Computed values

G0W0 from r²SCAN (with r²SCAN's spin-orbit coupling added) predicts that Li6InN3 in Cc has a smallest direct bandgap in single-shot GW (G₀W₀) with spin–orbit effects of 2.96 eV and a smallest vertical gap minus band gap by single-shot GW including spin-orbit effects of 0.00 eV.
G0W0 from r²SCAN (with r²SCAN's spin-orbit coupling added) gives Mo2HgTe4 in No. 166 a smallest direct bandgap in single-shot GW (G₀W₀) with spin–orbit effects of 1.25 eV and a smallest vertical gap minus band gap by single-shot GW including spin-orbit effects of 0.09 eV.
G0W0 from r²SCAN (with r²SCAN's spin-orbit coupling added) predicts that ZrLu2CaTe6 in No. 12 has a smallest direct bandgap in single-shot GW (G₀W₀) with spin–orbit effects of 1.47 eV and a smallest vertical gap minus band gap by single-shot GW including spin-orbit effects of 0.53 eV.
G0W0 from r²SCAN (with r²SCAN's spin-orbit coupling added) predicts that Al2Cd2Te5 in No. 5 has a smallest direct bandgap in single-shot GW (G₀W₀) with spin–orbit effects of 2.44 eV and a smallest vertical gap minus band gap by single-shot GW including spin-orbit effects of 0.00 eV.
G0W0 from r²SCAN (with r²SCAN's spin-orbit coupling added) predicts that Li2Te·2H2O in Cmmm has a smallest direct bandgap in single-shot GW (G₀W₀) with spin–orbit effects of 4.60 eV and a smallest vertical gap minus band gap by single-shot GW including spin-orbit effects of 0.00 eV.
G0W0 from r²SCAN (with r²SCAN's spin-orbit coupling added) gives NbRbSe2 in No. 194 a smallest direct bandgap in single-shot GW (G₀W₀) with spin–orbit effects of 1.26 eV and a smallest vertical gap minus band gap by single-shot GW including spin-orbit effects of 0.23 eV.
G0W0 from r²SCAN (with r²SCAN's spin-orbit coupling added) predicts that CdHSF in No. 186 has a smallest direct bandgap in single-shot GW (G₀W₀) with spin–orbit effects of 3.59 eV and a smallest vertical gap minus band gap by single-shot GW including spin-orbit effects of 0.00 eV.
G0W0 from r²SCAN (with r²SCAN's spin-orbit coupling added) gives Ga4As2O9 in No. 55 a smallest direct bandgap in single-shot GW (G₀W₀) with spin–orbit effects of 5.88 eV and a smallest vertical gap minus band gap by single-shot GW including spin-orbit effects of 0.02 eV.
G0W0 from r²SCAN (with r²SCAN's spin-orbit coupling added) gives BiYO3 in No. 129 a smallest direct bandgap in single-shot GW (G₀W₀) with spin–orbit effects of 1.63 eV and a smallest vertical gap minus band gap by single-shot GW including spin-orbit effects of 0.13 eV.
G0W0 from r²SCAN (with r²SCAN's spin-orbit coupling added) predicts that Cd2RuCl6 in R-3 has a smallest direct bandgap in single-shot GW (G₀W₀) with spin–orbit effects of 3.27 eV and a smallest vertical gap minus band gap by single-shot GW including spin-orbit effects of 0.13 eV.
G0W0 from r²SCAN (with r²SCAN's spin-orbit coupling added) predicts that CaRb2CsH5 in No. 71 has a smallest direct bandgap in single-shot GW (G₀W₀) with spin–orbit effects of 5.68 eV and a smallest vertical gap minus band gap by single-shot GW including spin-orbit effects of 0.00 eV.
G0W0 from r²SCAN (with r²SCAN's spin-orbit coupling added) predicts that As2S7 in No. 44 has a smallest direct bandgap in single-shot GW (G₀W₀) with spin–orbit effects of 3.14 eV and a smallest vertical gap minus band gap by single-shot GW including spin-orbit effects of 0.31 eV.